First-principles data

tetragonal ordered AlSb0.5As0.5 in P-4m2; HSE; calculated energy band gap: 1.39 eV
tetragonal AgCu2Cl3 in I-4m2, (100)-oriented surface, slab thickness = 7.5 Å; HSE; calculated energy band gap: 2.30 eV